Bi$_2$KCs$_2$Cl$_9$ [P321] by r2SCAN+rVV10 -> electron density-of-states effective mass 1.4 mₑ, effective conduction band density of states (300 K) 4.2e+19 per cm³, gap to the next-higher conduction band 0.00 eV, hole effective mass 1.6 mₑ, DOS effective mass m*$_{DOS}$ (holes) 3.1 mₑ, valence band effective density of states N$_v$ at 300 K 1.4e+20 per cm³
Mo$_2$Cs$_3$O$_8$H [C2/m] by r2SCAN meta-GGA -> electron density-of-states effective mass 4.3 mₑ, effective conduction band density of states (300 K) 2.3e+20 per cm³, gap to the next-higher conduction band 0.27 eV, hole effective mass 11 mₑ, DOS effective mass m*$_{DOS}$ (holes) 11 mₑ, valence band effective density of states N$_v$ at 300 K 9.2e+20 per cm³